First-principles data

Cu2TiSeTe2 (Cmc2_1)
functional: DFT (LDA)
remark: doubtful: it includes the strain energy of another functional's geometry
formation energy per atom: -0.37 eV atom⁻¹

Ca2LaPt2PdPb3 (Amm2)
functional: DFT-PBEsol
electronic DOS in a window of about ±0.2 eV centered on the Fermi energy: 0.557 states/eV per atom

ordered Zn4Al0.5Ga0.5 (C2/m), biaxially strained by -0.5% in the (001) plane
functional: DFT-r2SCAN
cell length a: 22.15 Å
b-axis lattice constant: 2.839 Å
c-axis lattice parameter: 4.692 Å
ρ: 6.983 g/cm3
mean distance to the closest neighbouring atom: 2.655 Å
shortest bond length from Zn to its first coordination sphere: 2.628 Å

Cu2CoGeSe4 (I-42m)
functional: DFT-r2SCAN
remark: not the ground state
electronic DOS in a window of about ±0.2 eV centered on the Fermi energy: 0.093 states/eV per atom
near-E_F spin polarization: -28.26 %
max. atomic spin moment m_s: 2.334 μB

Sc2Sb4O8BrCl (I4/mmm)
functional: AM05
calculated band-gap energy: 0.82 eV

Ag3Cl5 (C2/m), +3% uniaxial strain along [010]
functional: DFT-r2SCAN
electronic DOS in a window of about ±0.2 eV centered on the Fermi energy: 0.285 states/eV per atom
energy relative to the unstrained structure: 1.174 meV atom⁻¹
axial stress under uniaxial loading (tensile positive): 0.687 GPa

SrMnAl6 (P4/mmm)
functional: PBEsol+SOC
calculated band-gap energy: 0.00 eV

Co4RuAl3 (P4mm)
functional: AM05
remark: doubtful: it includes the strain energy of another functional's geometry
formation energy per atom: -0.22 eV atom⁻¹